1. tungsten molybdenum nitride WMoN2 (space group P-3m1): DFT (PBE) (remark: without LO-TO splitting) highest Γ-point phonon frequency 605 cm⁻¹
2. AlB3N4 (space group Imm2): DFT (r2SCAN) calculated energy gap 3.5 eV
3. indium aluminum nitride In3AlN4 (space group C2/m), uniaxial [001] strain of +2%, laterally clamped: DFT (PBEsol) strain energy Es 3.889 meV atom⁻¹, uniaxial stress σ (positive in tension) 5.446 GPa
4. ceria (CeO2) (space group Fm-3m), +2% biaxial strain parallel to (111), zero out-of-plane strain: DFT (LDA) (remark: doubtful) average electron effective mass 3.50 m_e